DFT results

hydroxylated h-La2O3(0001) with 10.0 OH nm⁻², reaction O-H* + Hf(NMe2)4 → O-Hf(NMe2)3* + HNMe2 (Hf(NMe2)4 = tetrakis(dimethylamido)hafnium), in-plane cell area 1.20 nm² | r2SCAN+rVV10 (remark: other bonds change too; the slab has a lower form; the surface has many forms, and lower ones may exist) | r(Hf–O) for the bond formed, product structure 2.01 Å